Computed values

| Formula | Symmetry | Case | Functional | Calculated band gap E_g [eV] |
|---|---|---|---|---|
| ordered HgBr0.5I0.5 | I4mm | +3% biaxial strain in the (110) plane | PBEsol | 1.48 |
| Al6P2As3Sb | Cm | - | HSE06 | 1.54 |
| MgHgF4 | Cmmm | -1.6% biaxial strain in the (100) plane | r2SCAN | 2.71 |
| AlCN2 | P63/mmc | - | optB88-vdW | 0.00 |